First-principles data

crystal; symmetry; case; theory; result
MgCdBF7; P-3, no. 147; -; r²SCAN+rVV10; net moment 0.0 μB per atom
V2NaO2F5; I4/mmm, no. 139; bands: r2scan; constrained RPA (on r²SCAN's bands without spin); "repulsion U in the frontier d bands by constrained RPA 6.3 eV; ratio U/W of the frontier d bands by constrained RPA 5.47; ratio of the cost of moving an electron between two ions to its orbitals' spread by hopping 5.69"